Calculated properties

formula & space group & system & functional & result \\
\hline
SrGeF6 & R-3m & (11-20) surface, slab thickness = 7.1 Å & HSE06 & mean distance to the nearest neighbour 1.901 Å; distance between the film's outermost nuclei 6.179 Å; shortest distance between two atoms 1.769 Å \\
HfSrP2 & R3m & (11-20) surface, slab thickness = 7.6 Å & r2SCAN & mean distance to the nearest neighbour 2.619 Å; distance between the film's outermost nuclei 6.247 Å; shortest distance between two atoms 2.450 Å \\
InSbSeTe2 & R-3m & 2D slab, 2-layer-thick film & HSE06+D3 & mean distance to the nearest neighbour 2.911 Å; height between the outermost atoms 16.83 Å; mean spacing of the layers 9.961 Å \\
CrAuTe2 & R-3m & (11-20) surface, slab thickness = 7.9 Å & r2SCAN & mean distance to the nearest neighbour 2.613 Å; distance between the film's outermost nuclei 6.066 Å; shortest distance between two atoms 2.567 Å \\
Zr3Ti2N5 & Immm & (010) surface, 4.4 Å film & r2SCAN & mean distance to the nearest neighbour 2.143 Å; distance between the film's outermost nuclei 2.438 Å; shortest distance between two atoms 2.063 Å \\
PtAgBi6 & R-3 & (11-20) surface, 3.5 Å film & PBEsol & mean distance to the nearest neighbour 2.803 Å; distance between the film's outermost nuclei 2.447 Å; shortest distance between two atoms 2.704 Å \\
VTi2WC4 & C2/m & (010) surface, slab thickness = 7.5 Å & r2SCAN & mean distance to the nearest neighbour 2.044 Å; distance between the film's outermost nuclei 6.122 Å; shortest distance between two atoms 1.929 Å \\
PtPd3P & C2/m & (100) surface, 10.9 Å film & r2SCAN & mean distance to the nearest neighbour 2.358 Å; distance between the film's outermost nuclei 9.608 Å; shortest distance between two atoms 2.265 Å \\
B2 ZnSc & Pm-3m & (110) surface, slab thickness = 14.0 Å & r2SCAN & mean distance to the nearest neighbour 2.869 Å; distance between the film's outermost nuclei 11.84 Å; shortest distance between two atoms 2.853 Å \\
AgBi2F8 & C2/m & (110) surface, 7.0 Å film & PBEsol & mean distance to the nearest neighbour 2.166 Å; distance between the film's outermost nuclei 7.138 Å; shortest distance between two atoms 2.073 Å \\
BaCaZnAs2 & Cmc21 & (110) surface, 8.4 Å film & PBEsol & mean distance to the nearest neighbour 2.654 Å; distance between the film's outermost nuclei 7.827 Å; shortest distance between two atoms 2.377 Å \\
Ga2Cu2ScY & P-3m1 & (11-20) surface, slab thickness = 6.4 Å & r2SCAN & mean distance to the nearest neighbour 2.588 Å; distance between the film's outermost nuclei 4.461 Å; shortest distance between two atoms 2.425 Å \\
TiMo2S6 & Cm & sheet, 2 layers & r²SCAN+D3(BJ) & mean distance to the nearest neighbour 2.394 Å; height between the outermost atoms 9.204 Å; mean spacing of the layers 6.047 Å \\
Sc3IrO & R-3c & (10-10) surface, 7.0 Å film & r2SCAN & mean distance to the nearest neighbour 2.210 Å; distance between the film's outermost nuclei 6.153 Å; shortest distance between two atoms 2.035 Å \\
NiLa2Sb & Pnma & (010) surface, slab thickness = 6.7 Å & r2SCAN & mean distance to the nearest neighbour 2.660 Å; distance between the film's outermost nuclei 4.737 Å; shortest distance between two atoms 2.435 Å \\
TiPo & P63/mmc & (10-10) surface, slab thickness = 6.4 Å & r2SCAN & mean distance to the nearest neighbour 2.892 Å; distance between the film's outermost nuclei 5.276 Å; shortest distance between two atoms 2.888 Å \\
YAlCO & R-3m & (11-20) surface, 3.4 Å film & HSE06 & mean distance to the nearest neighbour 1.919 Å; distance between the film's outermost nuclei 1.760 Å; shortest distance between two atoms 1.765 Å \\
WGeAs & C2/m & (010) surface, slab thickness = 6.5 Å & r2SCAN & mean distance to the nearest neighbour 2.525 Å; distance between the film's outermost nuclei 5.211 Å; shortest distance between two atoms 2.463 Å \\
CrMo & Fd-3m & (111) surface, slab thickness = 13.8 Å & PBEsol & mean distance to the nearest neighbour 2.455 Å; distance between the film's outermost nuclei 12.19 Å; shortest distance between two atoms 2.202 Å \\
LiTaIrAl & F-43m & (110) surface, 19.4 Å film & r2SCAN & mean distance to the nearest neighbour 2.613 Å; distance between the film's outermost nuclei 19.86 Å; shortest distance between two atoms 2.484 Å \\
Sn4AuSb2 & C2/m & (110) surface, slab thickness = 7.9 Å & r2SCAN & mean distance to the nearest neighbour 2.758 Å; distance between the film's outermost nuclei 7.571 Å; shortest distance between two atoms 2.705 Å \\
Sr2MgAu & - & (110) film, about 8 Å thick (on the ordered crystal's own axes), with Cu for the outermost Au & PBEsol & mean distance to the nearest neighbour 3.220 Å; height between the outermost atoms 5.419 Å; distance from a replaced site to the nearest atom of the rest of the film 3.022 Å \\
LuYO4 & Cm & (010) surface, 9.1 Å film & HSE06 & mean distance to the nearest neighbour 1.927 Å; distance between the film's outermost nuclei 7.378 Å; shortest distance between two atoms 1.438 Å \\
AuCu3-type Pd3Y & - & (111) surface, slab thickness = 11.7 Å & r2SCAN & mean distance to the nearest neighbour 2.857 Å; distance between the film's outermost nuclei 9.450 Å; shortest distance between two atoms 2.842 Å \\
Ti3Nb2C5 & C2/m & (110) surface, slab thickness = 8.7 Å & r2SCAN & mean distance to the nearest neighbour 2.040 Å; distance between the film's outermost nuclei 7.904 Å; shortest distance between two atoms 1.921 Å \\
TaGe2 & P6222 & (11-20) surface, 4.1 Å film & r2SCAN & mean distance to the nearest neighbour 2.644 Å; distance between the film's outermost nuclei 2.748 Å; shortest distance between two atoms 2.572 Å \\
CsI2Br & Pnma & (001) surface, slab thickness = 4.8 Å & r2SCAN & mean distance to the nearest neighbour 3.024 Å; distance between the film's outermost nuclei 5.106 Å; shortest distance between two atoms 2.809 Å \\
InAuY & P-62m & (10-10) surface, slab thickness = 6.6 Å & r2SCAN & mean distance to the nearest neighbour 2.883 Å; distance between the film's outermost nuclei 4.973 Å; shortest distance between two atoms 2.824 Å \\
NiNaO2 & Pmmn & (100) surface, slab thickness = 7.0 Å & r2SCAN & mean distance to the nearest neighbour 1.945 Å; distance between the film's outermost nuclei 5.810 Å; shortest distance between two atoms 1.741 Å \\
NiPdPtFe & I-4m2 & (100) surface, slab thickness = 5.7 Å & PBEsol & mean distance to the nearest neighbour 2.568 Å; distance between the film's outermost nuclei 3.832 Å; shortest distance between two atoms 2.517 Å \\
DyNi2P2 & I4/mmm & (100) surface, 3.8 Å film & PBEsol & mean distance to the nearest neighbour 2.295 Å; distance between the film's outermost nuclei 2.094 Å; shortest distance between two atoms 2.179 Å \\
GaCu2Pt5 & Pbam & (100) surface, slab thickness = 13.4 Å & r2SCAN & mean distance to the nearest neighbour 2.575 Å; distance between the film's outermost nuclei 12.59 Å; shortest distance between two atoms 2.468 Å \\